Pca2_1 Hf$_{0.5}$Zr$_{0.5}$O$_{2}$ (100) slab in vacuum (6 cation layers), polar axis c, Hf and Zr in alternate planes, with 2 × (O replaced by NH) on each face per 26 Å² cell / one-shot HSE06 on r2SCAN+rVV10 orbitals and geometries (remark: not checked against measurements; the bare film is only metastable) / energy change from the bare film (per O replaced by NH, taking up NH3 and giving off H2O, negative if favorable) 1.021 eV
tetragonal SrTiO3 [I4/mcm], Tc on Ti's site, net spin 3 μB at charge 0 and 2 μB at charge -1 / DD-r2SCAN (remark: depends on the cell's size; may include a distortion of the host itself; such values missed their lab check) / vertical photoionization energy (electron release from charge -1) 0.85 eV / vertical emission energy if radiative (hole capture at charge -1) 2.90 eV
β-Si$_{3}$N$_{4}$(0001) (NH$_{2}$: 6.0/nm², NH: 6.0/nm²), reaction N-SiF3* + NH3 → N-SiF2(NH2)* + HF (co-reactant's ligand exchange; following N-H* + SiF4 → N-SiF3* + HF; the grafted Si is bonded to one NH of the surface), 1.50 nm² cell / transition-state theory on HSE06-D3(BJ)//r2SCAN+rVV10 with a CCSD(T) cluster correction (remark: r2SCAN+rVV10 missed its lab check on barriers; the products lie above the transition state) / log10 of the rate of crossing the barrier in s⁻¹ (from the gas at 1 Torr, per free site, 100 °C) -5.9 / log10 of the rate of crossing the barrier in s⁻¹ (from the gas at 1 Torr, per free site, 200 °C) -4.4 / log10 of the rate of crossing the barrier in s⁻¹ (from the gas at 1 Torr, per free site, 300 °C) -3.4 / log10 of the rate of crossing the barrier in s⁻¹ (from the gas at 1 Torr, per free site, 400 °C) -2.7 / log10 of the rate constant of crossing the barrier in s⁻¹ (from the adsorbed state, 100 °C) 1.1 / log10 of the rate constant of crossing the barrier in s⁻¹ (from the adsorbed state, 200 °C) 3.6
cyclo[CH$_{2}$CH$_{2}$CH$_{2}$CHCH]* → cyclo[CH$_{2}$CH$_{2}$CHCHCH]* + H* on Si/Ti-terminated Ti$_{5}$Si$_{3}$(0001) / harmonic transition-state theory on rev-vdW-DF2 (remark: this method missed its lab check on barriers; the program warned about an electronic state) / log10 of the forward rate constant in s⁻¹ (200 °C) 6.9 / log10 of the forward rate constant in s⁻¹ (300 °C) 7.9 / log10 of the forward rate constant in s⁻¹ (400 °C) 8.7 / log10 of the backward rate constant in s⁻¹ (300 °C, per site at unit coverages) 0.2 / log10 of the reaction probability per collision from the gas (300 °C) 0.0
single Pt adatom at a triangular-microfacet step edge (B step) on the (0001) face of Os / PBEsol (remark: the same calculation in r2SCAN+rVV10 missed its lab check on metal adatoms) / adsorption energy at the step's foot, from the free atom (negative if bound) -6.806 eV
homogeneous gas-phase protolytic reaction between TiFI3 and HI producing TiI4 and HF / transition-state theory with Eckart tunneling on ωB97M-V//ωB97X-D3(BJ) (remark: this method missed its lab check on rates) / log10 of the rate constant in cm³ molecule⁻¹ s⁻¹ (100 °C, high-pressure limit) -24.7 / log10 of the rate constant in cm³ molecule⁻¹ s⁻¹ (200 °C, high-pressure limit) -22.4 / log10 of the rate constant in cm³ molecule⁻¹ s⁻¹ (300 °C, high-pressure limit) -20.9 / log10 of the rate constant in cm³ molecule⁻¹ s⁻¹ (400 °C, high-pressure limit) -19.8
pristine p(2×2)-reconstructed Si$_{0.5}$Ge$_{0.5}$(100) slab with tilted dimers after Br adsorption at 9.8 per nm², 1.23 nm² cell / RPBE//r2SCAN+rVV10 (remark: a rebuilt layer, which a real surface needn't reach; one random arrangement of the alloy; r2SCAN+rVV10 missed its lab check on level shifts) / shift of the vacuum level from the unmodified surface (against the potential deep in the slab) 0.42 eV
adsorbate-free W (110) facet, Cl atom (bonded to Si, and to W of the surface; one of 3 alike) of intact adsorbed SiCl4, coverage 0.88 per nm² / RPBE ΔSCF on r2SCAN+rVV10 geometries (remark: its lab check passed, but had no case like this; at best metastable, as a reacted form is lower) / core-level Cl 2p3/2 binding energy (from the Fermi level, calibrated to one measured line) 200.63 eV
amorphous multicomponent oxide with In, Ga and Zn cations in a mole ratio of 2:1:2, 12 O atoms (those within 4 Å of the defect) at an O vacancy (charge +2; the missing O was bonded to 1 In, 1 Ga and 2 Zn; nearest metals Ga at 2.1 Å, Zn at 2.4 Å, In at 2.6 Å, Zn at 2.8 Å and In at 3.1 Å) / r2SCAN (remark: not checked against measurements; a learned potential made the glass; includes a lasting rearrangement of the glass; without the cell's charged background, about 0.2 eV higher per unit of positive charge) / mean initial-state O 1s binding-energy shift (relative to the same atoms without the defect) 0.15 eV
a free-standing (0001) film of 4 cation layers cut from hexagonal (P-3m1) La2O3, indexed on a 3.9 × 3.9 × 6.1 Å cell, 2×2 cell, with 3 × (O replaced by NH) on each face per 53 Å² cell / r2SCAN+rVV10 (remark: not checked against measurements; sensitive to the arrangement of H; the k-mesh can miss a band edge) / ionisation energy (mean of both faces) 4.64 eV / electron affinity (mean of both faces) 1.29 eV / calculated band gap (counting any surface states) 3.35 eV
WC [P$\bar{6}$m2], Sn diffusion via vacancies, on C's site, paired with a vacancy of C / r2SCAN (remark: not checked against measurements; an upper bound; activation energies built on it missed their lab check) / migration barrier (within the (001) plane) 4.06 eV / upper bound on the migration barrier (in all three dimensions) 5.58 eV / top of the highest hop in which the guest moves (above the lowest guest-vacancy pair) 3.31 eV
reaction MoH2(EtCp)2* + O* → MoH2(cyclo[C(CH2CH2)CHCHCHCH])(EtCp)* + OH* on Mo(110) precovered with 9.1 O per nm², 1.75 nm² cell / harmonic transition-state theory on RPBE//rev-vdW-DF2 (remark: an adsorbate's ring lies on the surface, and has nearly left its metal; may be too fast, as any rise to the separated fragments isn't counted) / log10 of the forward rate constant in s⁻¹ (200 °C, per site at unit coverages) -19.6 / log10 of the forward rate constant in s⁻¹ (300 °C, per site at unit coverages) -14.3 / log10 of the forward rate constant in s⁻¹ (400 °C, per site at unit coverages) -10.5
TiO$_{2}$ [P4$_{2}$/mnm], decohesion between adjacent (111) planes, rutile-type structure, a corrugated cut whose sides interlock by 0.24 Å, with O outermost on both sides / r2SCAN (remark: not checked against measurements; this cut was chosen for its relaxed work, and a flat one may break fewer bonds) / peak traction (in rigid separation) 40.4 GPa / opening at the peak traction 0.52 Å
a-SiO$_{2}$ slab with a trimethylsilyloxy surface density of 2.1/nm² and a surface OH density of 2.1/nm², etch step (*O)3Si(OH) + HF(g) + NH3(g) → (*O)2SiF(OH) + *OH + NH3(g) (HF breaking the Si-O back bond, with NH3 as the proton's relay), at the Si that starts bonded to O at 1.60, O at 1.61, O at 1.62 and O at 1.65 Å, whose 1.61 Å bond breaks, 1.45 nm² cell / RPBE//r2SCAN+rVV10 (remark: r2SCAN+rVV10 missed its lab check on barriers; a lower path may exist; one patch of a glass that a learned potential made; one site of one small amorphous model) / transition-state energy (relative to the separated reactants) 1.08 eV / reverse barrier (from the adsorbed products) 0.01 eV
hexagonal BN, $\mathrm{V_{N}}$-$\mathrm{Mg_{B}}$ associate, at the measured lattice, charge -2, atom: B with 2 N at 1.49 to 1.62 Å and 1 B at 1.86 Å, 1.2 Å from the defect / r2SCAN ΔSCF (remark: such values missed their lab check, which had only other elements) / core-level B 1s binding-energy shift (relative to the perfect crystal) -3.76 eV / initial-state part of the B 1s shift (relative to the perfect crystal) -2.29 eV / final-state (screening) part of the B 1s shift (relative to the perfect crystal) -1.47 eV
Si(100) (2×1) surface with two H per dimer, one on each dimer atom, reaction Si-H* + Sb(OEt)3 → Si-Sb(OEt)2* + EtOH (ligand exchange on a hydrogen-ended surface), 1.18 nm² cell / r2SCAN+rVV10 (remark: not checked against measurements; includes a rearrangement after desorption) / desorption energy of the gaseous product -0.42 eV
V_O + NH complex near the a-SiO$_{2}$/a-InGaZnO$_{4}$ interface, 1.6 Å into the amorphous SiO2 from interface 1 / r2SCAN (remark: one site in one model; one charge is only metastable; the passivant doesn't stay bonded at the defect; the same calculation in HSE06 missed its lab check) / transition level above valence band of amorphous InGaZnO4 (+1/0) -1.06 eV
Si at an Ni site in a-Ni$_{50}$Zr$_{50}$, mean over sites / r2SCAN (remark: not checked against measurements; a learned potential made the glass; only 2 sites gave a value; sites were chosen for an easy hop of the host's atom) / binding energy to a neighbouring Ni vacancy (positive if they attract) 0.07 eV / barrier to hop into a neighbouring Ni vacancy 0.71 eV
RuAl [Pm$\bar{3}$m], Mn–Mn solute pair (both atoms on Al lattice sites), CsCl type structure, 108-site supercell / r2SCAN (remark: not checked against measurements; the lone Mn would take another site where the host is poor in Ru) / binding energy (of the most stable configuration found, positive if they attract) -0.004 eV
Sn-doped polar orthorhombic ZrO$_{2}$ (Pca2₁) with Sn on 6.25% of cation sites, (111) film at 0% biaxial strain, one quasi-random Zr30Sn2O64 cell / HSE06 on r2SCAN+rVV10 geometries (remark: not checked against measurements) / calculated band gap (counting any defect levels) 5.30 eV
ZnTe (F-43m) with Sb on 6.25% of the Te sites (1.1×10²¹ cm⁻³), periodic array of neutral dopants, at the undoped r2SCAN+rVV10 lattice, no spin-orbit coupling / HSE06 on r2SCAN geometries (remark: not checked against measurements) / shift of the valence band edge on doping (aligned at the host's cores) 0.253 eV / spectral weight kept by the valence band edge 87 % / share of the valence band edge on Sb 16 % / shift of the conduction band edge on doping (aligned at the host's cores) 0.111 eV / spectral weight kept by the conduction band edge 99 % / share of the conduction band edge on Sb 3.0 %
near-interface O vacancy in Al$_{2}$O$_{3}$/Ge(001), 0.4 Å into the amorphous Al2O3 from interface 1, the upper (001) face of Ge against Al2O3 / HSE06 (remark: one site in one model; shallow levels aren't counted) / stable charge across the gap of Ge 0.00 e
cubic BP, $\mathrm{Co_{i}}$ center, charge +1, 2 unpaired electrons, no free-carrier scattering, 1e20 defects/cm³ / PBEsol (partly with r2SCAN force constants) + T-matrix and Boltzmann transport (remark: the same calculation in r2SCAN missed its lab check on dopants that give free carriers; leaves out scattering by the defect's spin or reorientation; from a small supercell, whose images affect the defect strongly) / lattice thermal conductivity at 200 K 287 W/(m K) / lattice thermal conductivity at 400 K 135 W/(m K) / lattice thermal conductivity at 600 K 95.0 W/(m K)
zinc blende GaAs [F$\bar{4}$3m], $\mathrm{Li_{i}}$-$\mathrm{Si_{As}}$ associate, charge 0, atom: Li with 1 Si at 2.46 Å, 3 As at 2.52 Å and 6 Ga at 2.80 to 2.91 Å, part of the defect / r2SCAN ΔSCF (remark: such values missed their lab check, which had only other elements; one k-point can split like atoms by about 0.3 eV) / core-level Li 1s binding-energy shift (relative to Li on Ga's site at charge -2) 2.62 eV / initial-state part of the Li 1s shift (relative to Li on Ga's site at charge -2) 2.55 eV / final-state (screening) part of the Li 1s shift (relative to Li on Ga's site at charge -2) 0.07 eV
Mg substituting for Ti at the 180° domain wall on (100) in tetragonal BaTiO$_{3}$, with a and b clamped to SrTiO3, charge -2, defect at (0.5, 0.5, 0.5) of the non-polar parent's cell, one defect per 65 Å² of wall, wall moving held flat / r2SCAN+rVV10 (remark: not checked against measurements; the defect partly reverses its neighbours; uncorrected for its images' field, which can attract the wall) / barrier for the wall to step through the defect (easier direction) 0.121 eV / barrier for the wall to step through the defect (harder direction) 0.121 eV / highest overall climb for the wall to pass the defect (easier direction) 0.354 eV / highest overall climb for the wall to pass the defect (harder direction) 0.354 eV
O interstitial in 1:1:4 (In:Ga:Zn) amorphous In-Ga-Zn oxide, at a site where it rests at charge 0 as a peroxide ion, with O bonded to Zn at 2.00 Å, In at 2.20 Å, and O bonded to Zn at 1.97 Å, Zn at 1.99 Å / DD-PBE0 (remark: a learned potential made the glass; not checked against measurements, and a related check on crystals missed; one site in one model; includes a lasting rearrangement of the glass) / transition level below conduction band (0/-2) 1.35 eV / transition level above valence band (0/-2) 1.95 eV
bare monoclinic ZrO2(-111), surface O atom (bonded to 2 Zr, and to Ga of the adsorbate; level with the adsorbate-free surface's top heavy atom) beside intact adsorbed GaEt3, coverage 0.75 per nm² / r2SCAN+rVV10 / shortest bond length O-Zr 2.02 Å / longest bond length O-Zr 2.08 Å / bond length O-Ga (to the adsorbate) 1.95 Å
an extra Ir atom in amorphous Nb2O5, mean over cells' lowest sites / PBEsol on r2SCAN geometries (remark: not checked against measurements; a learned potential made the glass; a charge between them is left out, as it didn't stay on the guest) / transition level above valence band (+1/-1) 2.44 eV
(Y, W) co-doped monoclinic Hf$_{0.5}$Zr$_{0.5}$O$_{2}$ (P21/c) with 6.25% Y and 3.12% W on the cation sites, stress-free, one quasi-random Zr15Hf14Y2WO64 cell / LDA / mean static permittivity (at fixed strain) 19.0 / lowest principal static permittivity (at fixed strain) 15.3 / middle principal static permittivity (at fixed strain) 19.8 / highest principal static permittivity (at fixed strain) 21.9
bixbyite Y$_{2}$O$_{3}$, $\mathrm{Sb_{Y}}$ center, in its lowest form at each charge / HSE06 (remark: not checked against measurements) / transition level above valence band (+2/0) 3.18 eV / pressure coefficient of the transition level's height above the valence band (+2/0) 35 meV/GPa / pressure coefficient of the transition level's depth below the conduction band (+2/0) -6 meV/GPa
HfO$_{2}$ [Pca2$_{1}$], $\mathrm{Ta_{Hf}}$ center, charge -1, spin 1, about C1 symmetry, nucleus: Hf with 7 O at 2.05 to 2.26 Å, 3.51 Å from the atom with the most spin / PBEsol on HSE06 geometries (remark: the electron may be partly the host's own) / net spin on the atom (in its Voronoi cell) 0.013 electrons
wurtzite Al0.67Sc0.33N with Y on 16.7% of the cation sites, (0001) film at 0% biaxial strain, one quasi-random Al24Sc16Y8N48 cell, lowest unconstrained path found for polarization reversal in 48 formula units / r2SCAN+rVV10 (remark: not checked against measurements) / switching barrier 45.6 meV per formula unit